DFT results

Within r2SCAN+U, Bi12CrO20 [I23] is found to have an atomic volume of 16.1 Å³ per atom.